* rhombohedral F₆KPt (space group R3̄), (112̄0) slab, 3.7 Å film: N12 (remark: doubtful: it includes the strain energy of another functional's geometry) surface energy per unit area 0.0 J/m2
* hexagonal Sb₂ZnZr₆ (space group P6̄2m), (101̄0) slab, 19.8 Å film: r2SCAN electron work function 3.7 eV
* SnGeSe2 (space group Cm), neutral Se vacancy (site 3 of 8), 48-atom cell, from the pure elements: HSE06 (remark: doubtful: it includes the strain energy of another functional's geometry) energy of formation 2.1 eV
* rhombohedral Al₂BaZn (space group R3̄m), (112̄0) slab, 6.5 Å film: r2SCAN+D3(BJ)-ATM electronic density of states near the Fermi level (within about 0.2 eV) 0.528 states/eV per atom